Q: What does ωB97M-V/SMD//B3LYP-D4 with no outer waters give for [Mn(C2H7NO)(H2O)4]²⁺(aq) (octahedral, sextet, ligand bound by 1 alcohol OH and 1 amine N, protonated at coordinated alcohol O; ligand, in any protonation state: ethanolamine)?
A: The Mn–N(amine) Wiberg bond index is 0.20, the Wiberg bond order from Mn to the ligand's alcohol OH is 0.14, the minimum Mn–water Wiberg bond order is 0.14 and the max. WBI(Mn–OH2) is 0.15.